{"formula": "monoclinic TlAgS₂", "sg": "C2/m", "xc": "PBEsol", "volume [Å³ per atom]": 19.9}